| Compound | Symmetry | Theory | V/N [Å^3/atom] |
|---|---|---|---|
| TiPt2S6 | R-3 | rev-vdW-DF2 | 19.1 |